Calculated properties

Q: What does r2SCAN give for Eu2HClF2 [Pmn21]?
A: The computed Eg (direct) is 1.33 eV.

Task: estimate the r²SCAN+U result for Mn2MoO4 [P4_122].
Answer: highest magnetic moment on any atom 4.20 μ_B, magnetization 0.27 T and magnetic energy difference ΔE = E_other − EFM (lowest-energy other order) -44 meV per magnetic atom